Simulation summary

When SiH₃ adsorbed on Si-terminated Mo₃Si(110) with 17.7 × 10¹⁴ atoms/cm² of predeposited Si (1.35 nm² surface supercell) is calculated with rev-vdW-DF2 (remark: the search may have missed a lower arrangement of the layer), the total net Bader charge summed over the adsorbate atoms is 0.12 e, the work-function difference between the surface with and without the adsorbate is -0.11 eV and the upper end of the adsorbate's harmonic vibrational spectrum is 2167 1/cm.
When BP (F-43m) with O on 3.12% of the P sites (1.3×10²¹ cm⁻³) (periodic array of neutral dopants, at the undoped r2SCAN lattice, site symmetry 3m, no spin-orbit coupling) is calculated with r2SCAN meta-GGA (remark: not checked against measurements; other states lie between the host-like edges), the theoretical change in the gap between the host-like VBM and CBM on doping is 0.189 eV.
When the gas-phase silylation Rh(EtCp)(cod) + SiH4 → Rh(SiH3)(cod) + EtCpH (EtCpH: 1-ethylcyclopentadiene, cod: 1,5-cyclooctadiene) is calculated with ωB97M-V//ωB97X-D3(BJ) (remark: not checked against measurements; part of the path wasn't followed, so the barrier may be higher; a lower saddle may exist), the TS enthalpy at 298 K relative to separated reactants (singlet pathway, step 2 of 2) is 144.7 kJ/mol.
When Bi_Sc in monoclinic ScAl₇N₈ (Cm) (chemically ordered alloy, growth conditions giving the lowest formation energy, Δμ(Bi) = 0 eV, Δμ(Sc) = -3.33 eV with respect to elemental Bi and Sc) is calculated with r2SCAN with HSE06 band edges (remark: the host itself is unstable; the chemical potentials are unsure; not checked against measurements), the formation energy in the +2 charge state with the Fermi level at the valence band maximum is -0.71 eV, the formation energy in the +1 charge state with the Fermi level at the valence band maximum is 1.46 eV, the formation energy in the 0 charge state with the Fermi level at the valence band maximum is 4.39 eV, the formation energy in the -1 charge state with the Fermi level at the valence band maximum is 9.35 eV, the formation energy in the -2 charge state with the Fermi level at the valence band maximum is 14.60 eV and the formation energy in the -3 charge state with the Fermi level at the valence band maximum is 20.36 eV.
When the band of the Ge-H stretch of GeH bonded to three Ge (5 modes per cell) at the reacting site before the step Ge-H* + MoO2Cl2 → Ge-MoO2Cl* + HCl on Ge(111) with a full monolayer of H in on-top sites (1.2 nm² supercell) is calculated with GGA-PBEsol (remark: not checked against measurements), the per-cell infrared absorption intensity for light polarized normal to the surface is 110 km/mol.
When Al diffusion along the coincidence interface of Cu(111) with Ta-terminated trigonal Ta2N(0001) (matched at 13:9 surface cells, rotated by 13.9°, Ta2N strained by -1.2% and -1.2%) is calculated with r2SCAN meta-GGA (remark: this method missed its lab check; an idealized interface), the segregation energy, E_seg, with respect to the most stable bulk site in Cu (negative for attraction) is -0.11 eV.
When an H atom (neighbours Ga at 1.82 Å (which has 4 O), In at 2.10 Å (5 O); nearest O at 2.35 and 2.55 Å) at interstitial H (charge -1; as H on metal; nearest metals Ga at 1.8 Å, In at 2.1 Å, Ga at 2.5 Å, Zn at 2.6 Å and Ga at 2.6 Å) in amorphous mixed oxide of indium, gallium and zinc in the atomic proportions 1:3:2 is calculated with LAK on r2SCAN geometries (remark: such values missed their lab check, which had only other elements; a learned potential made the glass; usually not the lowest form at this charge), the ²H NMR quadrupolar coupling parameter C_Q is 0.024 MHz and the EFG asymmetry parameter η is 0.80.
When an O atom (in C5HF6O2; bonded to C, and to Ga of the surface; O-C 1.32 Å, O-surface Ga 1.87 Å) of reacted hexafluoroacetylacetone (enol) (split into C5HF6O2 (on Ga and N) and H (on N)) on pristine GaN(101̄0) (adsorbed at an areal density of 1.01/nm²) is calculated with HSE06 ΔSCF on r2SCAN+rVV10 geometries (remark: not checked against measurements; other products may be lower), the core-level O 1s binding-energy shift relative to O bonded to C in gaseous Hhfac is -2.27 eV.
When In in place of one Mo atom 2.5 Å below the Mo(111) surface is calculated with r2SCAN+rVV10 on rescaled rev-vdW-DF2 geometries (remark: the same calculation in rev-vdW-DF2 missed its lab check on pure metals), the substitutional impurity formation energy (μ_In set by gaseous InH₃ minus 3/2 H₂, μ_Mo by bulk solid Mo) is -0.59 eV and the ΔE_seg (this site minus the equivalent site at 5.2 Å depth) is 0.10 eV.
When the reaction Co(iPr-amd)2* → Co(iPr-amd)* + iPr-amd* on Si-terminated CoSi2(111) precovered with 0.7 iPr-amd per nm² (1.49 nm² cell, iPr-amd: N,N'-diisopropylacetamidinate) is calculated with RPBE//rev-vdW-DF2 (remark: a lower path may have been missed; only an estimate, as no saddle converged; may be bound too weakly, as this method favours another spin; the reactant is unbound in this method, so this means little), the forward activation barrier from the adsorbed reactant is 1.46 eV.
When interstitial Ge in amorphous Ta₅₀N₃₂O₁₈ (initially placed in the largest voids and relaxed, averaged over sites) is calculated with r2SCAN meta-GGA (remark: this method missed its lab check; a learned potential made the glass; single hops understate the barrier to diffusion), the minimum single-hop barrier is 2.12 eV and the insertion energy at the transition state of the easiest hop, with respect to bulk Ge is 2.86 eV.
When a single Ta atom on unsupported pristine trigonal-prismatic (1H) monolayer WSe₂ at 2% equibiaxial tensile strain is calculated with r2SCAN+rVV10 (remark: this method missed its lab check; the top is a crossing of two electronic states), the energy at the penetration transition state, referenced to the free atom is -1.78 eV and the transition-state energy for passing through the sheet, relative to bulk Ta is 6.52 eV.
We ran rev-vdW-DF2 on the surface reaction HCOOH_ads → CHOH_ads + O_ads on Ir(111) with 7.8 × 10¹⁴ cm⁻² of preadsorbed Cl (1.03 nm² surface supercell) (remark: the layer rearranges into a higher form than its reference, and a lower one may exist; the search may have missed a lower arrangement of the layer) and found that its O-C separation at the saddle point for the dissociating bond is 2.07 Å, its abs(ν_imag) at the TS, rigid slab is 224 1/cm, its net adsorbate charge at the transition state from Bader analysis is -0.45 e and its ZPE correction to Ea,fwd is -0.04 eV.
When the tetragonal (P42/nmc) phase of Hf₀.₂₅Zr₀.₇₅O₂ doped with Al on 6.25% of cation sites, with 1.56% of the O sites vacant for charge compensation (zero pressure, one Zr₂₃Hf₇Al₂O₆₃ SQS) is calculated with r2SCAN+rVV10, the volume per cation is 33.17 Å³.
When the phosphorus recoil atom in cubic indium phosphide (F4̄3m) (15.7 eV PKA bonded to 4 In, 144-atom supercell, 0 K, recoil along [-0.08 -1 -0.75], 33° from the direction to a bonded neighbor, impact parameter 0.7 Å relative to the P atom 4.1 Å ahead, single trajectory) is calculated with r2SCAN molecular dynamics, the PKA displacement at t = 3.42 fs is 0.34 Å, the PKA displacement at t = 5.77 fs is 0.56 Å, the PKA displacement at t = 8.23 fs is 0.78 Å, the PKA displacement at t = 12.41 fs is 1.10 Å, the PKA displacement at t = 17.25 fs is 1.40 Å and the PKA displacement at t = 26.49 fs is 1.93 Å.
When the pre-reaction complex of the gas-phase silylation CoCl₂ + SiH₂Cl₂ → Co(SiHCl₂)Cl + HCl (quartet state) is calculated with r2SCAN-D4//ωB97X-D3(BJ) (remark: not checked against measurements), the enthalpy minus the summed enthalpies of the isolated reactants, all at 298 K is -35.9 kJ/mol.
We ran HSE06 on r2SCAN geometries on interstitial Rh in amorphous TiSi₂O₆ (EF = Eg/2 above the VBM) (remark: not checked against measurements; a learned potential made the glass) and found that its energetically favored charge state is 1 e.
We ran r2SCAN meta-GGA on diffusion of the pair of substitutional Cl and a vacancy on Ru sites along the Σ5 (210)[001] symmetric tilt grain boundary in CsCl-type RuAl (remark: not checked against measurements; may depend on the cell's width) and found that its migration energy barrier in the [001] direction is 1.87 eV, its migration barrier along the easiest direction, referenced to bulk is -0.42 eV and its migration barrier in the easiest direction minus the bulk's, plus the segregation energy is -2.18 eV.
We ran r2SCAN ΔSCF on r2SCAN+rVV10 geometries on a surface O atom (bonded to 3 La, and to Si of the adsorbate; 0.7 Å above the adsorbate-free surface's top heavy atom; one of 2 alike) beside reacted Si2Cl6 (split into Cl4Si2 (on La and O) and 2 × Cl (on La)) on bare hexagonal La2O3(0001) (coverage 0.83 per nm²) (remark: its lab check passed, but had no case like this; the substrate's O line converged slowly; other products may be lower; a little less sure, as it converged slowly) and found that its O 1s relative binding energy (substrate line set to zero) is 2.22 eV and its final-state (screening) contribution to the O 1s binding energy shift from the substrate line is 0.76 eV.
When the reaction Ta((CH3)3CN)(N(CH3)2)N* + H* → Ta((CH3)3CN)N* + HN(CH3)2* on N-terminated ε-TaN(10-11) is calculated with harmonic transition-state theory on optB88-vdW//rev-vdW-DF2 (remark: the same calculation in rev-vdW-DF2 missed its lab check on barriers; the saddle is only one stage's, and another may be higher; DFT didn't follow the whole path), the log10 of the forward rate coefficient in s⁻¹ per surface site at 200 °C, for unit coverages of the reactants is -12.7, the log10 of the forward rate coefficient in s⁻¹ per surface site at 300 °C, for unit coverages of the reactants is -8.0, the log10 of the forward rate coefficient in s⁻¹ per surface site at 400 °C, for unit coverages of the reactants is -4.8 and the log10(k_rev/s⁻¹) at 300 °C, per site at unit coverages is 1.8.
When the (C_O–Sc_Hf) defect complex in m-hafnium oxide (charge +1, spin 1, on the O site with 3 Hf at a mean 2.08 Å, about C1 symmetry, nucleus: O with 4 Hf at 2.11 to 2.26 Å, 2.56 Å from the atom with the most spin) is calculated with DD-PBE0 on HSE06 geometries (remark: the ground state is unsure; the sign means little, as η is near 1), the ¹⁷O nuclear quadrupole coupling e²Qq/h is -1.03 MHz.
We ran ωB97M-V/SMD//B3LYP-D4 on hydrolysis of the Ta–O bond in the Ta₂O₅ cluster model TaO(OH)₂-OTaO(OH)₂ by H2O in aqueous solution (1 additional explicit water molecule(s), neat water, hydrolysis pathway) (remark: this method missed its lab check; includes the metal's uptake of water; the metal may hold too few waters; forms with a further bridge, which can be much lower, were left out) and found that its electronic complexation energy (reactant complex minus separated reactants) is -89.9 kJ/mol, its classical barrier height for Ta–O bond rupture relative to separated reactants is -40.5 kJ/mol and its electronic energy change from the isolated reactants to the product complex is -39.3 kJ/mol.
We ran DD-PBE0 on HSE06 geometries on the (Ca_Al–Zr_Al) defect complex in α-alumina (charge +1, spin 1/2, about C1 symmetry, nucleus: Zr with 6 O at 2.01 to 2.09 Å, part of the defect, 5.37 Å from the atom with the most spin) (remark: the isotropic part is numerically unsure by about 3 MHz; the isotropic part lacks core polarization) and found that its isotropic component of the ⁹¹Zr hyperfine tensor is 0.10 MHz.
We ran PBEsol on r2SCAN geometries on interstitial Co in amorphous Al₂SiO₅ (charge +1, Fermi level at the gap centre, ⟨lowest-energy site⟩ averaged over the simulation cells) (remark: not checked against measurements; a learned potential made the glass) and found that its incorporation energy with respect to bulk Co is 2.48 eV and its incorporation energy relative to an isolated Co atom is -3.34 eV.